compound, symmetry, functional, remark, formation energy [eV/atom]
TaPdTe5, Cmcm, LDA, doubtful: it includes the strain energy of another functional's geometry, -0.27